When HfScGa4 (space group Pmma) (2 + 2 superlattice) is calculated with LDA, the theoretical band-gap energy is 0.00 eV.
We ran r2SCAN+SOC on GeLa2PTe2Y2 (space group Cmmm) ((3+3) SL) and found that its theoretical band-gap energy is 0.00 eV.
We ran HSE06 on CrHfSeZr (space group Amm2) ((1+1) SL) and found that its theoretical band-gap energy is 0.00 eV.
When CaSi4U (space group Pmma) ((2+2) SL) is calculated with PBEsol+SOC (remark: not the ground state), the theoretical band-gap energy is 0.00 eV.